Calculated properties

Formula & Symmetry & System & experiment & Functional & Result \\
\hline
AlHfO2(BO3) & No. 2 & - & - & r²SCAN & formation energy -3.21 eV per atom \\
Mg2Sc2Ti5V6N15 & No. 12 & - & - & r²SCAN & density 5.18 g/cm³; cohesive energy 6.10 eV/atom; states at Fermi level 0.186 per eV per atom \\
MoS2 & I-42d & - & MoS2 (P63/mmc): formation enthalpy = -0.9514 eV/atom (298 K) & r2SCAN+D4 & formation energy -0.34 eV per atom \\
SrAg5Bi3 & P1 & - & - & r²SCAN & formation energy -0.20 eV per atom \\
Ca2Nd2Cu3O8 & No. 139 & - & - & r2SCANh & formation energy -2.40 eV per atom \\
FeBe3 & Pm-3m & no spin & - & r²SCAN & bulk modulus 172 GPa \\
AcAuSn & No. 216 & - & - & r²SCAN & density 9.78 g/cm³; energy above competing phases 59 meV/atom; cohesive energy 4.28 eV/atom; states at Fermi level 0.02 per eV per atom \\
full-Heusler Co2TiSn & - & - & density = 8.49 g/cm³ (AlCu2Mn type, X-ray density) & r²SCAN & density 8.50 g/cm³; energy above competing phases -68 meV/atom; cohesive energy 4.72 eV/atom; states at Fermi level 0.21 per eV per atom \\